Simulation summary

DFT (PBE) predicts that a neutral tellurium interstitial (Te_i) in zinc-blende CdTe (cell size N_atoms = 32) has a calculated widest gap near the Fermi level of 0.389 eV and a calculated gap between filled and empty levels of 0.389 eV. Experimentally, undoped CdTe (zincblende, F-43m) has a band gap of 1.56 eV (300 K). DFT-LDA gives the (010) surface of FeNiB2 [Amm2] (8.4 Å film) a density of states within about 0.2 eV of the Fermi level of 0.601 states/eV per atom, a spin polarisation near the Fermi level of -20.80 % and a largest spin moment on one atom of 1.415 μB. DFT (PBEsol) predicts that a neutral copper antisite on the platinum site (Cu_Pt) in Cu3Pt [Pm-3m, #221] (32-atom supercell, Cu-rich conditions) has a formation energy of -0.07 eV. PBE+D3(BJ) gives an isolated sheet of SSeTi [P3m1, #156] (layer count 5) a density of states within about 0.2 eV of the Fermi level of 0.250 states/eV per atom. PBE+D3(BJ) predicts that ordered InSe0.5S0.5 [R3m, #160] has a formation energy of -0.54 eV/atom. r2SCAN+D3(BJ) gives an isolated sheet of Bi2S3 [R-3m, #166] (layer count 3) a cleavage energy of 0.31 J/m2. LDA+U predicts that AlAs2FeO6 [R3m, #160] has a calculated band gap of 1.49 eV. r2SCAN meta-GGA predicts that Na6Sn2Zn(010) [C2/m, #12] (film 8.2 angstroms in thickness) has a surface energy of 0.47 J/m2. DFT (PBEsol) predicts that ordered InAs0.5Sb0.5 [P-4m2, #115] has a lattice constant a of 4.453 Å, a lattice constant c of 6.316 Å, a density of 5.654 g/cm³, a mean distance to the nearest neighbour of 2.700 Å and a mean distance from In to its 4 nearest neighbours of 2.731 Å. DFT-LDA predicts that Ge(001) [P43212, #96] (7.1 Å thick hydrogen-passivated film) has an electron affinity of 3.39 eV. DFT (PBE) predicts that the (10-10) surface of In3Al3P3Sb2As [P31m] (12.6 Å film) has an electron affinity of 3.97 eV. DFT (PBE) gives the (100) surface of orthorhombic CaZrO3 [Pnma] (8.7 Å film) a mean distance to the nearest neighbour of 2.091 Å, a distance between the film's outermost nuclei of 7.558 Å and a shortest distance between two atoms of 1.938 Å.